At the HISS+SOC level, the (11-20) surface of RbLi2SbBr6 in R-3 (10.3 Å film) shows a theoretical minimum vertical band gap of 3.691 eV.

At the r2SCAN level, a tantalum substitutional on copper in stannite-type Cu$_{2}$CdSnTe$_{4}$ (1-in-8 replacement) shows an average bond length at the dopant site (4 nearest neighbors) of 2.662 Å and a ΔV/V (per-atom volumes) of 3.029 %.